{"compound": "the gas-phase dissociative ionization e⁻ + C2H5Cl → CH3CHCl⁺ + H + 2 e⁻", "system": "parent molecule: chloroethane", "method": "CCSD(T)//ωB97X-D3(BJ)", "thermodynamic threshold (T = 0 K) [eV]": 11.98}
{"compound": "bulk GaAs (F-43m) in which Sn substitutes for 6.25% of the Ga (N_Sn = 1.4×10²¹ cm⁻³)", "system": "periodic array of neutral dopants, at the undoped r2SCAN lattice, no spin-orbit coupling", "method": "r2SCAN meta-GGA", "remark": "not checked against measurements", "electron–dopant scattering potential (rms matrix element × cell volume) for states 1.11 Å⁻¹ apart and 0.41 eV from the band edge [eV Å³]": 46}
{"compound": "wurtzite AlN with Ca on 16.7% of the cation sites and Hf on 16.7% of the cation sites", "system": "(0001) film at +1% biaxial strain, one quasi-random Al32Ca8Hf8N48 cell", "method": "r2SCAN+rVV10", "mean net Bader charge of Al [e]": 2.48, "mean net Bader charge of Ca [e]": 1.44, "mean net Bader charge of Hf [e]": 2.31, "mean net Bader charge of N [e]": -2.28}
{"compound": "aqueous conversion of [MoO2(C2H3O2)(OH)(H2O)2] (distorted octahedral, singlet, ligand bound by 1 carboxyl O) to [MoO2(C2H3O2)(OH)(H2O)] (octahedral, singlet, ligand bound by 2 carboxyl O)", "system": "balanced by liquid water; ligand, in any protonation state: acetate", "method": "ωB97M-V/SMD//B3LYP-D4 with no outer waters", "remark": "not checked against measurements", "ΔG°(25 °C) [kJ/mol]": -13.1}
{"compound": "gas-phase dissociative electron attachment e⁻ + GaEt2Cl → GaEt2 + Cl⁻", "method": "PBE0-D3(BJ)//ωB97X-D3(BJ)", "remark": "not checked against measurements", "thermodynamic threshold (T = 0 K) [eV]": 1.14}
{"compound": "isolated neutral Zr–Bi atom pair", "system": "lowest electronic state found, spin-unrestricted", "method": "scalar-relativistic r2SCAN", "net number of unpaired electrons at 0.35 Å": 1, "net number of unpaired electrons at 0.4 Å": 3, "net number of unpaired electrons at 0.45 Å": 5, "net number of unpaired electrons at 0.5 Å": 3, "net number of unpaired electrons at 0.6 Å": 1, "net number of unpaired electrons at 0.7 Å": 1}
{"compound": "H2(ads) on RhAl(110) with Al/Rh termination", "method": "detailed balance with unit sticking on rev-vdW-DF2", "remark": "this method missed its lab check on binding energies", "log10 k_des(200 °C) in s⁻¹": 9.4, "log10 k_des(300 °C) in s⁻¹": 10.3, "log10 k_des(400 °C) in s⁻¹": 10.9}
{"compound": "non-crystalline SiC hydrogenated to 42 at.% H (cell formula Si40C44H60)", "system": "reaction Si-CH3 + HCl → Si-Cl + CH4 of one molecule with one Si-CH3 bond, at one 1.88 Å bond picked for a low transition state and as typical, with the attacked Si bonded to 4 C, and the leaving C to 3 H and 1 Si at angles of 106°, 108° and 120° to the bond, with the molecule beside it, before it reacts", "method": "r2SCAN+rVV10", "remark": "the glass is a bond-switching model", "QTAIM charge of the attacked Si center [e]": 2.78, "Bader charge on the leaving C atom [e]": -0.76, "Bader effective charge of the Cl atom originating from the molecule [e]": -0.33, "atoms-in-molecules (AIM) net charge of the transferred hydrogen [e]": 0.31}
{"compound": "gas-phase reaction MoOCl4 + Si(CH3)(OSiH3)3 → MoO(CH3)Cl3 + SiCl(OSiH3)3", "system": "second reactant: a molecular model of a methyl; surface modeled: a low-k organosilicate", "method": "ωB97X-D3(BJ)", "internuclear separation of the reacting Mo–Cl bond in the first reactant [angstrom]": 2.27, "Mayer bond order of the first reactant's reacting molybdenum–chlorine bond": 1.09, "atomic charge of Mo in the first reactant from Hirshfeld population analysis [e]": 0.82, "length of the reacting Si–C bond in the second reactant [angstrom]": 1.84, "BO_Mayer(Si–C) of the reacting bond in reactant 2": 1.22, "q(Si) (Hirshfeld, reacting atom of reactant 2) [e]": 0.57}
{"compound": "wurtzite AlN doped with 16.7% Cr on the cation sites", "system": "stress-free, one quasi-random Al40Cr8N48 cell", "method": "DFT-LDA", "remark": "not checked against measurements", "lattice parameter a [angstrom]": 3.111, "c-axis lattice parameter [angstrom]": 4.931}
{"compound": "amorphous Al2O3 with 7.2 OH per nm²", "system": "reaction [C2H5O]* + Ru(EtCp)2 → EtCp* + [C2H5O]Ru(EtCp) (Ru(EtCp)2 = bis(ethylcyclopentadienyl)ruthenium) at a full inhibitor layer of ethanol (bound by EtOH + OH* → C2H5O* + H2O; 5.4 per nm²), less one molecule per cell,, 1.11 nm² cell, gas at 10 Pa", "method": "transition-state theory on r2SCAN+rVV10", "remark": "not checked against measurements; a higher saddle may lie on the way; from a constrained structure, not a true saddle; one patch of a glass that a learned potential made; the products lie above the transition state; the slab has a lower form; with estimated vibrations", "log10 of the prefactor of the reaction from the adsorbed state in s⁻¹ at 250 °C": 11.9, "base-10 logarithm of the unimolecular rate constant from the adsorbed state in s⁻¹ at 250 °C": -29.3}
{"compound": "OH-terminated amorphous SiO2 (4.1 OH nm⁻²)", "system": "reaction O-H* + SiH2I2 → O-SiH2I* + HI, 1.45 nm² cell", "method": "r2SCAN+rVV10", "remark": "one patch of a glass that a learned potential made; the slab has a lower form", "newly formed Si-O bond length in the product [angstrom]": 1.66, "newly formed H-O bond length in the product [angstrom]": 0.97}
{"compound": "2H-MoSe2", "space_group": "P63/mmc", "system": "interstitial Si", "method": "HSE06 hybrid DFT", "remark": "a lower state may be missing; this method missed its lab check", "trap level Et − Ev (+2/0) [eV]": 0.34, "trap depth Ec − Et (+2/0) [eV]": 1.07}
{"compound": "the aqueous conversion of [Mn(OH)3(H2O)3] (octahedral, quintet) to [Mn(OH)3(H2O)] (square planar, quintet)", "system": "balanced by liquid water", "method": "LC-ωPBE-D3(BJ)/SMD//B3LYP-D4 with no outer waters", "remark": "not checked against measurements", "ΔG°(25 °C) [kJ/mol]": 4.1}
{"compound": "gaseous Si(OH)(OMe)3", "system": "name: hydroxytrimethoxysilane", "method": "binary-encounter-Bethe (BEB) theory on Hartree-Fock orbitals with an ωB97M-V threshold", "remark": "not checked against measurements", "total EI cross section (12 eV) [Å²]": 0.248, "total EI cross section (15 eV) [Å²]": 1.23, "total EI cross section (20 eV) [Å²]": 4.12, "total EI cross section (30 eV) [Å²]": 9.55, "total EI cross section (50 eV) [Å²]": 14.8, "total EI cross section (70 eV) [Å²]": 16.4}
{"compound": "polar orthorhombic (Pca21) Hf0.5Zr0.5O2 with Ca on 3.12% of the cation sites and compensating vacancies on 1.56% of the O sites", "system": "(111) film at -2% biaxial strain, one quasi-random Zr16Hf15CaO63 cell, single domain, axis 1 the long one and 3 along the polarization as counted from fluorite", "method": "r2SCAN+rVV10", "remark": "not checked against measurements", "effective thin-film piezoelectric coefficient d33,f (substrate-clamped, along the surface normal) [pm/V]": -3.80}
{"compound": "half-Heusler MgNiBi", "space_group": "F-43m", "method": "HSE06 hybrid DFT", "remark": "not checked against measurements", "combined area of the spin-up and spin-down Fermi surfaces [Å⁻²]": 27.3, "Fermi velocity averaged over the Fermi surface [×10⁵ m/s]": 9.30, "density of states at the Fermi level [states/(eV atom)]": 0.375}
{"compound": "β-Si3N4", "space_group": "P63/m, #176", "system": "Ti incorporated on the Si sublattice (Ti(Si)), charge 0, atom: N with 2 Si at 1.71 Å and 1 Ti at 1.88 Å, 1.9 Å from the defect", "method": "PBEsol ΔSCF on r2SCAN geometries", "remark": "such values missed their lab check", "nitrogen 1s core-electron binding energy minus its value at the same site in the defect-free lattice [eV]": -0.58, "N 1s core-level binding energy shift relative to the average over N sites in the perfect crystal [eV]": -0.86}
{"compound": "neutral loss of NSi2H6 on electron ionization of gaseous GaCl2(NSi2H6) (products: GaCl2⁺ + NSi2H6 + 2 e⁻)", "method": "ωB97M-V//ωB97X-D3(BJ)", "remark": "not checked against measurements", "thermodynamic threshold (T = 0 K) [eV]": 12.02}
{"compound": "c-Si", "system": "vacancy-F pair (V(Si)–F(i)), charge +1, Cs symmetry, local vibrational mode: the only one, mainly a stretch of Si-F", "method": "r2SCAN meta-GGA", "remark": "the structure may be metastable in r2SCAN", "ω_harm [1/cm]": 713, "harmonic frequency calculated in the 64-atom host supercell with one k-point [1/cm]": 704, "harmonic frequency with one ²⁸Si atom 1.65 Å from the defect's F replaced by ³⁰Si [1/cm]": 703}
{"compound": "gas-phase electron–O2CH collision process yielding the CO2⁺ fragment ion, a neutral H atom and 2 free electrons", "system": "parent molecule: the neutral radical of the formato ligand", "method": "CCSD(T)//ωB97X-D3(BJ)", "remark": "not checked against measurements", "thermodynamic threshold (T = 0 K) [eV]": 13.10}
{"compound": "amorphous In-Ga-Zn oxide (In:Ga:Zn = 2:1:3)", "system": "In atom (with a share of the trapped electrons; neighbours O at 2.19, 2.31, 2.38 and 2.46 Å; nearest metal Zn at 3.14 Å; 3.68 Å from the defect) at interstitial H (charge -1; as a hydroxyl; nearest metals In at 2.5 Å, Zn at 2.7 Å, In at 2.8 Å, In at 2.8 Å and In at 3.1 Å)", "method": "r2SCAN meta-GGA", "remark": "a learned potential made the glass; it may ionize in a larger cell; metals trap two of the electrons, and in HSE06 such forms are almost never as stable as charge +1; includes a lasting rearrangement of the glass", "s-electron gain inside the atomic sphere vs. the same atom with no defect": 0.26}
{"compound": "t-KNbO3(001) (space group P4mm) between TiC(001) electrodes in short circuit", "system": "17 cation planes thick, ending in KO, rock-salt TiC strained to fit the film, abrupt single-domain model", "method": "r2SCAN+rVV10", "remark": "the same calculation in HSE06 missed its lab check; the electrode is strained by up to 8.1%; sensitive to the k-mesh; carriers spilled into the film in r2SCAN+rVV10, so barriers and fields reflect a pinned band edge, not the interface", "n-type SBH (polarization away from the interface) [eV]": 0.25, "electron barrier Φe at the interface with positive bound polarization charge [eV]": -0.51, "depth of the valence-band maximum below the electrode Fermi level (P away from the interface) [eV]": 1.72, "EF − EV at the interface that the polarisation points towards [eV]": 2.48}
{"compound": "InGaZnO4 with an amorphous structure", "system": "O atom (bonded to 2 In and 2 Ga; 2.91 Å from the defect) at an O vacancy holding one H (charge +1; as H on metal; the missing O was bonded to 1 In, 1 Ga and 1 Zn; nearest metals Ga at 1.7 Å, Zn at 2.1 Å, In at 2.3 Å, Zn at 2.8 Å and Zn at 3.0 Å)", "method": "LAK on r2SCAN geometries", "remark": "such values missed their lab check; a learned potential made the glass", "¹⁷O C_Q [MHz]": 0.80}
{"compound": "clean Ru(0001)", "system": "reaction Ru(dmbd)(CO)3 → C9H9O3Ru* + H* (by C-H scission; Ru(dmbd)(CO)3 = tricarbonyl(2,3-dimethylbutadiene)ruthenium) at a full inhibitor layer of 3-hexyne (bound by hexyne → C6H9* + ½ H2; 3.2 per nm²), less one molecule per cell,, 1.57 nm² cell", "method": "optB88-vdW//r2SCAN+rVV10", "remark": "not checked against measurements", "apparent barrier (transition state vs. separated reactants) [eV]": 0.85, "ΔE‡ (from the adsorbed state) [eV]": 1.52, "shift of the transition-state energy by the inhibitor, inhibited less uninhibited surface, each at its best site [eV]": 3.72}
{"compound": "wurtzite GaN", "space_group": "P63mc, #186", "system": "As incorporated on the N sublattice (As(N)), charge +1, spin 1/2, about C1 symmetry, nucleus: N with 4 Ga at 1.91 to 1.97 Å, 3.23 Å from the atom with the most spin", "method": "r2SCAN on HSE06 geometries", "¹⁴N nuclear quadrupole coupling constant [MHz]": -0.40, "N↑ − N↓ in the atom's Voronoi cell [electrons]": 0.092}
{"compound": "surface step MoOCl4* + H* → MoOCl3* + HCl* on an Mo(110) slab carrying 10.7 preadsorbed H atoms per nm²", "system": "1.12 nm² cell", "method": "harmonic transition-state theory on r2SCAN+rVV10//rev-vdW-DF2", "remark": "the same calculation in rev-vdW-DF2 missed its lab check on clean surfaces' barriers; an adsorbed state may be short-lived; it may split as it lands; the layer rearranges into a higher form than its reference, and a lower one may exist; only an estimate, as no saddle converged; may be too fast, as any rise to the separated fragments isn't counted", "log10 of the forward rate coefficient in s⁻¹ per surface site at 200 °C, for unit coverages of the reactants": -8.8, "log10 of the forward rate coefficient in s⁻¹ per surface site at 300 °C, for unit coverages of the reactants": -4.6, "log10 of the forward rate coefficient in s⁻¹ per surface site at 400 °C, for unit coverages of the reactants": -1.6}
{"compound": "5-layer stack of BN in Ab Ca Ab Ca Ab stacking", "system": "sites lettered from the bottom, anions in capitals", "method": "optB86b-vdW", "remark": "not checked against measurements", "atom-averaged electrostatic potential of layer 2 minus that of layer 1 (counting from the bottom) [mV]": -112.4, "atom-averaged electrostatic potential of layer 3 minus that of layer 2 (counting from the bottom) [mV]": 135.2, "atom-averaged electrostatic potential of layer 4 minus that of layer 3 (counting from the bottom) [mV]": -135.2, "atom-averaged electrostatic potential of layer 5 minus that of layer 4 (counting from the bottom) [mV]": 112.4}
{"compound": "clean TiN(100) surface", "system": "tris(dimethylamino)(methyl)silane adsorbed, 1.16 nm² cell", "method": "rev-vdW-DF2//r2SCAN+rVV10", "remark": "not checked against measurements", "non-dissociative adsorption energy (negative if bound) [eV]": -1.00}
{"compound": "YAl3N4", "space_group": "Cm", "system": "Ru on Y's site, an ordered alloy", "method": "HSE06 hybrid DFT", "zero-phonon line (ZPL) for hole capture at q = 0 [eV]": 2.14, "Franck–Condon shift for hole capture at charge 0 [eV]": 0.65, "⟨ħω⟩ (h⁺ capture, initial q = 0) [meV]": 76, "lower-bound Huang-Rhys factor for capture of a hole by the defect with charge 0": 8.5, "classical hole capture barrier from the configuration coordinate diagram (initial charge 0) [eV]": 0.84, "free-to-bound emission peak (radiative hole capture, initial q = 0) [eV]": 1.48}
{"compound": "Si0.5Ge0.5(100), with OH on each dimer's Si and H on its Ge, on alternate sides of the row", "system": "band of the Si-O stretch of OH bonded to Si (mixed with the motion of the slab's own bonds; bend of OH bonded to Si; the higher in wavenumber of 2 such; one mode per cell), 1.2 nm² cell", "method": "DFT (PBEsol)", "remark": "one random arrangement of the alloy", "avg. bond length (stretching bonds) [angstrom]": 1.670}
{"compound": "As1 B1", "space_group": "F-43m, #216", "system": "in shear on (111) along [11-2], other stresses relaxed", "method": "DFT (PBEsol)", "remark": "not checked against measurements; another distortion may set in much earlier", "engineering shear strain γ at the ideal shear strength [%]": 49}